Simulation summary

* Ru(chd)(CO)3 adsorbed on Ru(10-15) precovered with 5.9 O per nm², 1.69 nm² cell, chd: 1,3-cyclohexadiene: r2SCAN+rVV10//rev-vdW-DF2 (remark: the same calculation in rev-vdW-DF2 missed its lab check on clean surfaces; a ligand is bound by another atom than usual; the layer rearranges into a higher form than its reference, and a lower one may exist; an adsorbed state may be short-lived; the search may have missed a lower arrangement of the layer) adsorption energy, with more negative values meaning stronger binding -3.02 eV